- monoclinic SnWSSe$_{3}$ (Pm): r2SCAN+rVV10 density 6.694 g/cc, mean NN distance 2.517 angstrom, unit-cell parameter a 5.898 angstrom, b-axis length 3.553 angstrom, lattice parameter c 6.774 angstrom, β angle of the conventional unit cell 92.71 °